Zr3TaSe8 (space group R-3m) was studied in rVV10, where its density equals 5.844 g/cm³, its mean distance to the closest neighbouring atom equals 2.673 Å, its a-axis lattice constant equals 7.486 Å, its cell length c equals 19.08 Å and its average nearest-neighbor distance at the 6-coordinate Ta site equals 2.645 Å. Na3Mn2AsO6 (space group C2/m) was studied in HSE06, where its density equals 4.370 g/cm³, its mean distance to the closest neighbouring atom equals 2.035 Å, its a-axis lattice constant equals 5.373 Å, its b lattice parameter equals 9.275 Å, its cell length c equals 5.644 Å and its interaxial angle β in the conventional cell equals 109.1 degrees. HfWB2 (space group Amm2) was studied in r²SCAN, where its density equals 14.02 g/cm³, its mean distance to the closest neighbouring atom equals 2.124 Å, its a-axis lattice constant equals 3.158 Å, its b lattice parameter equals 3.267 Å, its cell length c equals 8.818 Å and its average nearest-neighbor distance at the 7-coordinate Hf site equals 2.461 Å. Within r²SCAN, Y6OsO12 (space group R-3) is found to have a density of 5.928 g/cm³, a mean distance to the closest neighbouring atom of 2.098 Å, an a-axis lattice constant of 9.763 Å, a cell length c of 9.323 Å and an average nearest-neighbor distance at the 6-coordinate Os site of 1.948 Å. SrMg2Au2In2 (space group R-3m) was studied in r²SCAN, where its density equals 7.407 g/cm³, its mean distance to the closest neighbouring atom equals 2.880 Å, its a-axis lattice constant equals 4.608 Å, its cell length c equals 27.80 Å and its average nearest-neighbor distance at the 10-coordinate In site equals 3.145 Å. Zr2CoPd3Ge3 (space group Amm2) was studied in PBEsol, where its density equals 9.130 g/cm³, its mean distance to the closest neighbouring atom equals 2.564 Å, its a-axis lattice constant equals 3.969 Å, its b lattice parameter equals 10.58 Å, its cell length c equals 6.745 Å and its average nearest-neighbor distance at the 11-coordinate Zr site equals 2.926 Å. NiTiSb2O8 (space group Cmmm) was studied in r²SCAN, where its density equals 5.996 g/cm³, its mean distance to the closest neighbouring atom equals 1.972 Å, its a-axis lattice constant equals 6.478 Å, its b lattice parameter equals 6.664 Å, its cell length c equals 6.134 Å and its average nearest-neighbor distance at the 6-coordinate Ti site equals 1.966 Å. As measured, P (yellow (white) phosphorus, I-43m) has a density of 1.82 g/cm³ (293 K). Within rev-vdW-DF2, P (space group R-3m) is found to have a density of 2.845 g/cm³, a mean distance to the closest neighbouring atom of 2.283 Å, an a-axis lattice constant of 3.384 Å, a cell length c of 21.88 Å and an average nearest-neighbor distance at the 3-coordinate P site of 2.283 Å. Within r²SCAN, Mo4V5CrCo2 (space group C2/m) is found to have a density of 8.401 g/cm³, a mean distance to the closest neighbouring atom of 2.527 Å, an a-axis lattice constant of 8.257 Å, a b lattice parameter of 4.809 Å, a cell length c of 8.480 Å and an interaxial angle β in the conventional cell of 108.4 degrees. Within r²SCAN, Ni3AuIn5Sn3 (space group Cm) is found to have a density of 8.746 g/cm³, a mean distance to the closest neighbouring atom of 2.690 Å, an a-axis lattice constant of 8.890 Å, a b lattice parameter of 8.904 Å, a cell length c of 7.654 Å and an interaxial angle β in the conventional cell of 125.2 degrees. Within r²SCAN, AuCu2GaTe4 (space group Amm2) is found to have a density of 6.877 g/cm³ and a mean distance to the closest neighbouring atom of 2.563 Å. Within r²SCAN, V6Zn2N (space group P4/mmm) is found to have a density of 6.684 g/cm³, a mean distance to the closest neighbouring atom of 2.248 Å, an a-axis lattice constant of 4.001 Å, a cell length c of 6.989 Å and a d_avg (V site to first-shell neighbours) of 2.529 Å. NiNb2O6 (space group P42/mnm) was studied in HSE06, where its density equals 5.591 g/cm³, its mean distance to the closest neighbouring atom equals 1.978 Å, its a-axis lattice constant equals 4.726 Å, its cell length c equals 9.055 Å and its average nearest-neighbor distance at the 6-coordinate Ni site equals 2.083 Å. Within HSE06, LiIrS2 (space group P-3m1) is found to have a density of 6.934 g/cm³, a mean distance to the closest neighbouring atom of 2.451 Å, an a-axis lattice constant of 3.598 Å, a cell length c of 5.623 Å and an average nearest-neighbor distance at the 8-coordinate Li site of 2.687 Å. Within r²SCAN, Ga2AlP3 (space group Cm) (Cm-ordered, unlike-pair fraction 50%) is found to have a density of 3.531 g/cm³, a mean distance to the closest neighbouring atom of 2.360 Å, an a-axis lattice constant of 14.32 Å, a b lattice parameter of 3.849 Å, a cell length c of 9.198 Å and an interaxial angle β in the conventional cell of 105.9 degrees. Ba4YAsO8 (space group Cmmm) was studied in HSE06, where its density equals 6.222 g/cm³, its mean distance to the closest neighbouring atom equals 2.177 Å, its a-axis lattice constant equals 5.746 Å, its b lattice parameter equals 13.50 Å, its cell length c equals 5.790 Å and its average nearest-neighbor distance at the 6-coordinate As site equals 1.861 Å. ZrTaVMoS8 (space group Pmm2) was studied in r2SCAN+D3(BJ), where its density equals 4.848 g/cm³, its mean distance to the closest neighbouring atom equals 2.422 Å, its a-axis lattice constant equals 3.310 Å, its b lattice parameter equals 12.15 Å, its cell length c equals 5.752 Å and its average nearest-neighbor distance at the 6-coordinate V site equals 2.387 Å. Within r²SCAN, Pb2CdSnTe4 (space group Imm2) is found to have a density of 7.345 g/cm³, a mean distance to the closest neighbouring atom of 3.087 Å, an a-axis lattice constant of 6.417 Å, a b lattice parameter of 6.428 Å and a cell length c of 25.34 Å. Co4IrNiAl2 (space group Cmmm) was studied in PBEsol, where its density equals 9.866 g/cm³, its mean distance to the closest neighbouring atom equals 2.501 Å, its a-axis lattice constant equals 5.076 Å, its b lattice parameter equals 7.092 Å, its cell length c equals 5.054 Å and its average nearest-neighbor distance at the 12-coordinate Ir site equals 2.531 Å. Within HSE06, RbBeSb (space group P63/mmc) is found to have a density of 4.021 g/cm³, a mean distance to the closest neighbouring atom of 2.886 Å, an a-axis lattice constant of 4.226 Å, a cell length c of 11.55 Å and an average nearest-neighbor distance at the 3-coordinate Sb site of 2.440 Å. Within PBEsol, HfWV2Si4 (space group Pmm2) is found to have a density of 8.314 g/cm³, a mean distance to the closest neighbouring atom of 2.536 Å, an a-axis lattice constant of 3.075 Å, a b lattice parameter of 7.833 Å, a cell length c of 4.780 Å and an average nearest-neighbor distance at the 12-coordinate V site of 2.734 Å. Within r2SCAN+D3(BJ), Cd2SO4 (space group P2/c) is found to have a density of 4.726 g/cm³, a mean distance to the closest neighbouring atom of 1.715 Å, an a-axis lattice constant of 6.269 Å, a b lattice parameter of 4.359 Å, a cell length c of 8.252 Å and an interaxial angle β in the conventional cell of 90.20 degrees. C2H3CuClN (space group P21/m) was studied in r2SCAN+D3(BJ), where its density equals 2.395 g/cm³, its mean distance to the closest neighbouring atom equals 1.343 Å, its a-axis lattice constant equals 3.560 Å, its b lattice parameter equals 6.197 Å, its cell length c equals 8.810 Å and its interaxial angle β in the conventional cell equals 92.43 degrees. Within HSE06+D3, Hf3ZrS8 (space group P2/m) is found to have a density of 5.237 g/cm³ and a mean distance to the closest neighbouring atom of 2.535 Å. Within PBEsol, Zn3GaFeO6 (space group R3m) is found to have a density of 5.816 g/cm³, a mean distance to the closest neighbouring atom of 1.940 Å, an a-axis lattice constant of 3.166 Å, a cell length c of 41.21 Å and an average nearest-neighbor distance at the 6-coordinate Ga site of 2.064 Å. Pb3CdSe4 (space group Amm2) was studied in r2SCAN+rVV10, where its density equals 7.929 g/cm³, its mean distance to the closest neighbouring atom equals 2.806 Å, its a-axis lattice constant equals 8.689 Å, its b lattice parameter equals 4.159 Å, its cell length c equals 12.17 Å and its average nearest-neighbor distance at the 5-coordinate Se site equals 2.974 Å. Within HSE06, Ga4Y3N7 (space group R3m) is found to have a density of 5.396 g/cm³, a mean distance to the closest neighbouring atom of 2.022 Å, an a-axis lattice constant of 3.400 Å, a cell length c of 59.36 Å and a d_avg (Y site to first-shell neighbours) of 2.165 Å. Within r²SCAN, IrCuC4 (space group Cmmm) is found to have a density of 7.760 g/cm³, a mean distance to the closest neighbouring atom of 1.954 Å, an a-axis lattice constant of 6.516 Å, a b lattice parameter of 6.530 Å, a cell length c of 3.056 Å and an average nearest-neighbor distance at the 3-coordinate C site of 1.991 Å. Within rev-vdW-DF2, Se2F (space group C2/m) is found to have a density of 4.945 g/cm³, a mean distance to the closest neighbouring atom of 2.354 Å, an a-axis lattice constant of 10.97 Å, a b lattice parameter of 3.444 Å, a cell length c of 7.604 Å and an interaxial angle β in the conventional cell of 124.1 degrees. Y4AsN2Se (space group P2/m) was studied in r²SCAN, where its density equals 5.870 g/cm³, its mean distance to the closest neighbouring atom equals 2.592 Å, its a-axis lattice constant equals 6.443 Å, its b lattice parameter equals 3.715 Å, its cell length c equals 6.704 Å and its interaxial angle β in the conventional cell equals 108.6 degrees. Within r²SCAN, In2Au2Al3Sb7 (space group R3m) is found to have a density of 5.988 g/cm³, a mean distance to the closest neighbouring atom of 2.686 Å, an a-axis lattice constant of 4.457 Å, a cell length c of 75.29 Å and an average nearest-neighbor distance at the 4-coordinate Au site of 2.664 Å. Y3MoS6 (space group R-3) was studied in PBEsol (remark: not the ground state), where its density equals 4.324 g/cm³, its mean distance to the closest neighbouring atom equals 2.518 Å, its a-axis lattice constant equals 11.54 Å, its cell length c equals 11.09 Å and its d_avg (S site to first-shell neighbours) equals 2.798 Å.